Calculated properties

| compound | symmetry | functional | remark | net magnetic moment μ [μ_B/atom] |
|---|---|---|---|---|
| NbVS4Cl4 | C2, #5 | r2SCAN+rVV10 | - | 0.00 |
| La2MoN4 | P21 | r2SCAN+rVV10 | - | 0.00 |
| KOsO3 | R-3, #148 | r2SCAN+rVV10 | - | 0.00 |
| Na2CuN | Pbcm, #57 | HSE | - | 0.00 |
| TlHgF2 | I4/mmm | r2SCAN+rVV10 | - | 0.00 |
| Mn2CoNi | P4/mmm | GGA-PBE | - | 2.21 |
| NbAl7 | P4/mmm, #123 | r²SCAN | - | 0.00 |
| Sc2PdPb | Fm-3m, #225 | GGA-PBE | - | 0.00 |
| HfNbCr4 | F-43m, #216 | r²SCAN | - | 0.00 |
| LaAgF4 | P4/mmm | r²SCAN | - | 0.00 |
| K2WReO6 | Fm-3m | r2SCAN+U | - | 0.00 |
| RaVHO2 | Cmcm, #63 | r2SCAN+U+rVV10 | - | 0.00 |
| Tl2TeBr6 | Fm-3m, #225 | r2SCAN+rVV10 | - | 0.00 |
| NdCuS2 | P2_1/c, #14 | r²SCAN | 4f moments left out | 0.00 |
| Ba2FeCrO8 | I-4, #82 | r2SCAN+U | the magnetic order is undecided | 0.17 |
| MgTa4H6 | P-1, #2 | r²SCAN | - | 0.00 |
| BaLu2NiO5 | Pnma, #62 | r2SCAN+U | - | 0.00 |
| Fe4O5 | P1 | r2SCAN+U | - | 0.00 |
| MgCdSe2 | Pmc21 | r2SCANh | - | 0.00 |
| ScVCl2F4 | P1, #1 | r2SCANh | - | 0.25 |
| RbLiOs2O6 | P6_3/mcm, #193 | r²SCAN | - | 0.00 |
| RbAgPa2Se6 | P-31m, #162 | r2SCAN+rVV10 | - | 0.00 |
| vanadium(III) oxyfluoride | Cm, #8 | r2SCAN+rVV10 | - | 0.67 |
| K3AlF6 | Fm-3m | HSE | - | 0.00 |